Calculated properties

the reaction Ru(EtCp)(dmpd)* → Ru(dmpd)* + (EtCp)* on Ru(0001) precovered with 0.6 (EtCp) per nm², 1.59 nm² cell, dmpd: 2,4-dimethylpentadienyl
functional: rev-vdW-DF2
remark: DFT didn't follow the whole path; the saddle is mainly another motion than the bond's breaking
stretched Ru-C bond length in the TS geometry (bond breaking): 2.16 Å
imaginary frequency of the transition state (magnitude, rigid slab): 51 cm^-1
q$_{ads}$(TS), net Bader charge: -0.16 e
zero-point energy correction to the forward activation energy: -0.13 eV